| formula | space group | system | method | remark | result | experimental value |
|---|---|---|---|---|---|---|
| InGa5As6 | P3m1 | on the lattice of InGa5P6 | MACE-MPA-0+D3(BJ) (machine-learned potential) | - | lowest optical phonon at the zone centre (negative if imaginary) 27.90 cm⁻¹ | - |
| ZrV2S4Se2 | P-3m1 | -2.25% biaxial strain in the (0001) plane, other dimensions held | rVV10 | - | net moment 0.2 μB/atom | - |
| CN₃Ti₃W | P4/mmm, No. 123 | - | r2SCAN+SOC | - | density of states within about 0.2 eV of the Fermi level 0.437 states/eV per atom | - |
| B-V2O5 | C2/c | +3% shear strain between [001] and [010] | r2SCAN+D3(BJ) | - | mean electronic relative permittivity 7.882; long-wavelength refractive index (mean over directions) 2.808 | unstrained V2O5 (Pmmn): electronic permittivity = 4, refractive index = 2.42 |
| tungsten ditelluride | R3m, No. 160 | - | B1WC | - | calculated band gap 1.5 eV | WTe2 (1T'): band gap = 0.06 eV (monolayer, film, epitaxial, approximate, spin-orbit gap, STS and ARPES) |
| bismuth selenochloride | P2₁/m, No. 11 | - | rVV10 | without LO-TO splitting | top optical phonon 177 cm-1 | - |
| AsLiNa₂ | P6₃/mmc, No. 194 | - | HSE06 | - | calculated smallest direct gap 1.116 eV | - |
| Mg₆SeTe₅ | R3, No. 146 | - | HSE06 | without LO-TO splitting | top optical phonon 278 cm-1 | - |
| Br₂CsK | R-3m, No. 166 | - | PBEsol | - | static permittivity 6 | - |
| monoclinic gallium oxide | - | - | rVV10 | - | calculated band gap 1.7 eV | band gap = 4.9 eV (monoclinic) |
| YPdAl5 | P4/mmm | - | r2SCAN | - | volume 18 Å³/atom | - |
| AuNi | P4/nmm, No. 129 | at 6 gigapascals | rMS-RPBEl | - | net moment 0.3 μB/atom | - |